Simulation summary

Co6AgRu2Al6 in Fmmm by PET-OMat-S (machine-learned potential) => bulk modulus 162 GPa
ZnFe3 in Fm-3m by r2SCAN meta-GGA (remark: doubtful: the cell is unstable against strain in DFT) => bulk modulus 158 GPa